- intermetallic YAu2SnAl (space group P4/nmm): SevenNet-l3i5 (machine-learned potential) elastic modulus C11 95.34 GPa, elastic modulus C12 95.49 GPa, elastic modulus C13 86.94 GPa, elastic modulus C33 127.7 GPa, elastic modulus C44 16.60 GPa
- intermetallic TiZnSn (space group P63/mmc): MACE-MPA-0 (machine-learned potential) (remark: doubtful: the cell is unstable against strain in DFT) elastic modulus C11 94.02 GPa, elastic modulus C12 105.2 GPa, elastic modulus C13 65.88 GPa, elastic modulus C33 146.3 GPa, elastic modulus C44 59.87 GPa